First-principles data

- Mg6S3Te2Se(10-10) (space group #157), t_film = 19.2 Å: SCAN (remark: doubtful: it includes the strain energy of another functional's geometry) specific surface energy 0.37 J/m^2
- wurtzite-derived MgGeN2, neutral N vacancy (site 1 of 2), pure-element reservoirs, 32-atom supercell: PET-OMat-S (machine-learned potential) formation energy 2.75 eV
- HgP4(010) (space group #14), t_film = 13.0 Å: PBEsol conduction band minimum below the vacuum level 4.44 eV
- ZnWO4 (space group P2/c), Al substituting for Zn, 1 in 4: PBEsol length of lattice vector a 4.604 Å, cell length b 5.650 Å, lattice parameter c 4.932 Å, mean dopant-site bond length (CN = 6) 1.947 Å, relative change in mean atomic volume -2.490 %
- GaAl2AsSb2 (space group Imm2), (100) surface, 8.5 Å film: r2SCAN+D3(BJ) conduction band minimum below the vacuum level 4.09 eV
- ZnCd2MgS4 (space group #156): r²SCAN length of lattice vector a 4.029 Å, lattice parameter c 13.22 Å
- AlInScN3(11-20) (space group #156), t_film = 4.7 Å: PBEsol WF 4.39 eV
- Sc3Y2N5(010) (space group #71), t_film = 7.0 Å: PBE (remark: doubtful: it includes the strain energy of another functional's geometry) specific surface energy 1.02 J/m^2